Simulation summary

* Cu₂WP₂Cl₂ [Fmm2, no. 42], isolated sheet, number of layers: 4: r2SCAN+D3(BJ) mean nearest-neighbor separation 2.265 Å, thickness between the outermost atoms 18.33 Å, average layer spacing d_avg 5.189 Å
* (101̄0) wurtzite ZnSe surface, slab thickness = 10.3 Å: DFT-PBEsol mean nearest-neighbor separation 2.390 Å, geometric slab thickness excluding atomic radii 8.463 Å, minimum interatomic distance 2.324 Å
* (112̄0) SrCdF₄ surface [R3̄m, no. 166], slab thickness = 4.0 Å: DFT-PBEsol mean nearest-neighbor separation 2.265 Å, geometric slab thickness excluding atomic radii 2.310 Å, minimum interatomic distance 2.245 Å
* ZrSSe [P3m1, no. 156], isolated sheet, number of layers: 5: PBE+D3(BJ) mean nearest-neighbor separation 2.600 Å, thickness between the outermost atoms 26.63 Å, average layer spacing d_avg 5.893 Å
* (1 1 0) beta-HgS surface, slab thickness = 12.5 Å: DFT-PBEsol mean nearest-neighbor separation 2.490 Å, geometric slab thickness excluding atomic radii 10.75 Å, minimum interatomic distance 2.478 Å
* (112̄0) ordered Al₀.₅In₀.₅CuO₂ surface [P3̄m1, no. 164], slab thickness = 6.2 Å: DFT-PBE mean nearest-neighbor separation 1.867 Å, geometric slab thickness excluding atomic radii 5.195 Å, minimum interatomic distance 1.818 Å
* (101̄0) MoAl₅ surface [P6₃22, no. 182], slab thickness = 8.5 Å: DFT-PBEsol mean nearest-neighbor separation 2.667 Å, geometric slab thickness excluding atomic radii 7.108 Å, minimum interatomic distance 2.602 Å
* ordered Sc₀.₅In₀.₅N, slab model of the (112̄0) surface, t ≈ 7 Å, outermost Sc atoms replaced with Ga: DFT-PBE mean nearest-neighbor separation 1.989 Å, thickness between the outermost atoms 5.343 Å, distance from a substituted site to the nearest host atom in the film 1.868 Å